{"formula": "gaseous Pd(CO)4⁺", "case": "doublet, cation of: tetracarbonylpalladium", "xc": "ωB97X-D3(BJ)", "zero-point vibrational energy (ZPVE) [eV]": 0.782}
{"formula": "gaseous NO2", "case": "name: nitrogen dioxide", "xc": "ωB97X-D3(BJ)", "zero-point vibrational energy (ZPVE) [eV]": 0.247}
{"formula": "gaseous TaF5(NH3)⁻", "case": "doublet, anion of: amminepentafluorotantalum", "xc": "ωB97X-D3(BJ)", "zero-point vibrational energy (ZPVE) [eV]": 1.291}
{"formula": "gaseous Zn(OSiMe3)⁻", "case": "singlet, anion of: (trimethylsiloxo)zinc", "xc": "ωB97X-D3(BJ)", "zero-point vibrational energy (ZPVE) [eV]": 3.100}